## PtSSe, 2D form
r²SCAN results
lattice constant a: 3.618 Å
lattice constant b: 6.270 Å
mean distance to the nearest neighbour: 2.427 Å
height between the outermost atoms: 2.652 Å
shortest distance from Se to its first shell of neighbours: 2.496 Å
longest distance from Se to its first shell of neighbours: 2.508 Å

## InGa2P3 (space group No. 146), under 1.5 GPa pressure
PBE results
lattice constant a: 6.859 Å
lattice constant c: 19.59 Å
density: 4.335 g/cm³
mean distance to the nearest neighbour: 2.397 Å
shortest distance from Ga to its first shell of neighbours: 2.344 Å
longest distance from Ga to its first shell of neighbours: 2.424 Å